Tm2TeO6 (P-31m) was studied in r²SCAN+rVV10, where its frequency of the lowest-lying optic mode at the zone centre equals -59 cm-1 and its ω$_{max}$(Γ) without LO-TO splitting equals 654 cm-1.
YbMgIn (P-62m) was studied in r2SCAN, where its mean atomic volume equals 26.1 Å3/atom.
Within r²SCAN+rVV10, Ag$_2$SnTe$_2$ (P6$_3$/mmc) is found to have a formation energy with respect to competing phases of 39 meV per atom.
ZrCl$_2$ (zirconium dichloride) (C2/m) was studied in r²SCAN+D4, where its formation energy from the elements equals -1.92 eV per atom. In experiments on ZrCl2 (phase not stated), the formation enthalpy is -502 kJ/mol (298.15 K).